Simulation summary

| formula | symmetry | theory | result |
|---|---|---|---|
| CdZn2S2Te | #156 | PBEsol | E_form -0.6 eV/atom |
| SrPdIn | Pnma | r2SCAN+SOC | near-Fermi-level density of states (DOS, window half-width ≈ 0.4 eV) 0.504 states/eV per atom |
| IrCo11 | #187 | r2SCAN | near-Fermi-level density of states (DOS, window half-width ≈ 0.4 eV) 0.842 states/eV per atom; DOS spin polarization near EF -59.56 %; highest spin magnetic moment among all atomic sites 1.868 Bohr magnetons |
| BiSb3Te6 | #5 | LDA | near-Fermi-level density of states (DOS, window half-width ≈ 0.4 eV) 0.576 states/eV per atom |